DFT results

Calculations on an O atom (bonded to 1 Ga and 2 Zn; 2.82 Å from the defect) at an O vacancy holding one H (charge +1; as H on metal; the missing O was bonded to 3 In and 1 Zn; nearest metals Zn at 1.9 Å, In at 2.0 Å, In at 2.4 Å, In at 2.4 Å and Ga at 3.5 Å) in amorphous InGaZnO4 (a-InGaZnO4) with r²SCAN (remark: not checked against measurements; a learned potential made the glass; without the cell's charged background, about 0.2 eV higher per unit of positive charge; with the core hole its sign may differ) yield an initial-state chemical shift of the O 1s binding energy from its mean in the defect-free film of 0.70 eV and an initial-state contribution to the O 1s binding energy shift, referenced to the same atom with no defect present of 0.33 eV.